Calculated properties

- Si: silicon with 1 C and 2 Si added, structure ff8e23: PBEsol net change in energy since the start -1.08 eV